Zr3FeAl5 (P-3m1), (10-10) surface / r²SCAN / E_surf: 1.88 J m-2
Sr(NO3)2 (Pa-3), (221) surface / r²SCAN / E_surf: 0.33 J m-2
cubic BaZrO3 (211) surface (Pm-3m) / r²SCAN / E_surf: 1.42 J m-2
Al2AsP (P3m1), (10-13) surface / r²SCAN / E_surf: 1.07 J m-2
triclinic Ag4Co3ReTe16 (120) surface (P-1) / r²SCAN+rVV10 / E_surf: 0.59 J m-2
tetragonal Sr5Ga2Ge (102) surface (I4/mcm) / r²SCAN / E_surf: 0.53 J m-2
NaTi6Ta4V3NS25 (P3), (0001) surface / r²SCAN (remark: may be polar) / E_surf: 0.06 J m-2
monoclinic CaMg2Zn12GeF32 (110) surface (C2) / r²SCAN+rVV10 / E_surf: 0.65 J m-2
orthorhombic TaCoB (111) surface (Pnma) / r²SCAN / E_surf: 3.39 J m-2
tetragonal Nb5Ge3 (111) surface / r²SCAN / E_surf: 2.10 J m-2
Y4Hf4N9 (Immm), (011) surface / r²SCAN / E_surf: 1.68 J m-2
cubic MgCr2O4 (310) surface (Fd-3m) / r²SCAN (remark: may be polar) / E_surf: 2.04 J m-2
triclinic (SF6)(F2) (P-1), (101) surface plane / r²SCAN+rVV10 / E_surf: 0.09 J m-2
LaAlBr6 (C2/c), (010) surface / r²SCAN / E_surf: 0.03 J m-2
hexagonal Fe6Ge2P (20-21) surface (P-62m) / r²SCAN / E_surf: 1.38 J m-2
CsCu2VTe4 (Pma2), (100) surface / r²SCAN / E_surf: 0.16 J m-2
orthorhombic HfCoAs (112) surface (Pnma), non-spin-polarized / r²SCAN / E_surf: 1.82 J m-2
cubic LuHO (110) surface (F-43m) / r²SCAN / E_surf: 1.22 J m-2
LiHgCd3InTe2Se4 (P-421m), (110) surface / r²SCAN / E_surf: 0.35 J m-2
tetragonal SrSiAs2 (110) surface (I-42d) / r²SCAN+rVV10 / E_surf: 0.69 J m-2
K16Hg5Te8 (P4/mmm), (118) surface / r²SCAN+rVV10 / E_surf: 0.31 J m-2
tetragonal KBaScMoO6 (001) surface (P42/mmc) / r²SCAN / E_surf: 1.03 J m-2
monoclinic Li3In17N18 (001) surface (Pm) / r²SCAN (remark: may be polar) / E_surf: 1.39 J m-2
monoclinic NaBiSiO5 (001) surface (C2/c) / r²SCAN / E_surf: 0.98 J m-2